DFT results

According to r2SCAN, orthorhombic ZnGa₄As₄S (space group Imm2) has a volume of 22 Å3/atom.